First-principles data

formula, space group, system, functional, remark, result
F6 Ir1 Na2, P-31m, at 15 GPa, LDA, doubtful: it relaxed to a cell whose proportions differ from the given one's by over 8%, mean density of states in a window of roughly ±0.2 eV centred on E_F 0.735 states/eV per atom; spin polarisation of the electronic states near the Fermi level -82.12 %; largest local spin magnetic moment μ_spin 0.571 μB
Ti2W2Co2NiPt, Cmmm, +0.5% biaxial strain in the (001) plane, mBEEF, -, mean density of states in a window of roughly ±0.2 eV centred on E_F 0.879 states/eV per atom
Mo3PtB4, Pmmm, +1.5% uniaxial strain along [100], r2SCAN, -, mean density of states in a window of roughly ±0.2 eV centred on E_F 0.452 states/eV per atom; strain energy per atom 2.019 meV atom⁻¹; uniaxial stress σ (positive in tension) 4.319 GPa
Al1 Bi1 Ga1 N1, Pmn2₁, -, r2SCAN, -, mean density of states in a window of roughly ±0.2 eV centred on E_F 0.281 states/eV per atom
Pd5 Si1 Ta1, P4/mmm, -, optB88-vdW, -, mean density of states in a window of roughly ±0.2 eV centred on E_F 0.743 states/eV per atom; G_VRH 50.90 GPa; aggregate Young's modulus Y (VRH) 139.8 GPa; C11 233.6 GPa; C12 175.6 GPa; C13 143.0 GPa
La1 Ru2 Zr2, I4/mmm, -, vdW-DF, doubtful, mean density of states in a window of roughly ±0.2 eV centred on E_F 0.955 states/eV per atom
WMnFeZn, F-43m, -, OFR2, -, mean density of states in a window of roughly ±0.2 eV centred on E_F 0.849 states/eV per atom; avg. Fermi velocity v_F 1.799 10⁵ m/s; spin polarisation of the electronic states near the Fermi level -81.27 %; largest local spin magnetic moment μ_spin 0.795 μB
Se2 Sn1 Te4 W2, P3m1, -, LDA, -, mean density of states in a window of roughly ±0.2 eV centred on E_F 0.193 states/eV per atom
Al4 Co2 Ni1, R-3m, -, LDA, -, mean density of states in a window of roughly ±0.2 eV centred on E_F 0.406 states/eV per atom
Ag3In2Sn2, I4mm, +2% biaxial strain in the (001) plane, PBEsol, -, "mean density of states in a window of roughly ±0.2 eV centred on E_F 0.343 states/eV per atom; strain energy per atom 1.280 meV atom⁻¹; average in-plane normal stress (+ tensile, − compressive) 0.550 GPa"
Fe5PtPdNi3, P4mm, -, PBEsol, -, mean density of states in a window of roughly ±0.2 eV centred on E_F 0.708 states/eV per atom; spin polarisation of the electronic states near the Fermi level -50.61 %; largest local spin magnetic moment μ_spin 2.789 μB; MAE per atom (> 0 for easy axis) 0.336 meV atom⁻¹; magnetocrystalline anisotropy energy density (positive for an easy axis) 4.536 MJ/m³; orbital magnetic moment of the most magnetic element 0.060 μB
Ge2 Ni2 Pd1 W1, P4mm, +3.38% shear strain between [110] and [001], HSE06, -, mean density of states in a window of roughly ±0.2 eV centred on E_F 0.444 states/eV per atom; strain energy per atom 2.923 meV atom⁻¹; shear stress τ 2.068 GPa
Fe2P-type Pd₂Si, -, -2% biaxial strain in the (11-20) plane, r2SCAN, -, "mean density of states in a window of roughly ±0.2 eV centred on E_F 0.194 states/eV per atom; strain energy per atom 5.486 meV atom⁻¹; average in-plane normal stress (+ tensile, − compressive) -3.160 GPa"
P1 Sc1, Fm-3m, on the lattice of GaP, GAM, -, mean density of states in a window of roughly ±0.2 eV centred on E_F 0.129 states/eV per atom; G_VRH 70.61 GPa; aggregate Young's modulus Y (VRH) 177.7 GPa; C11 279.7 GPa; C12 43.71 GPa; C44 49.41 GPa
Au5 In1, P2/m, -, r2SCAN+rVV10, -, mean density of states in a window of roughly ±0.2 eV centred on E_F 0.286 states/eV per atom
Al1 Mn1 Nb1 Pt1, F-43m, -, r2SCAN, -, mean density of states in a window of roughly ±0.2 eV centred on E_F 1.009 states/eV per atom; avg. Fermi velocity v_F 3.090 10⁵ m/s; spin polarisation of the electronic states near the Fermi level -40.73 %; largest local spin magnetic moment μ_spin 3.345 μB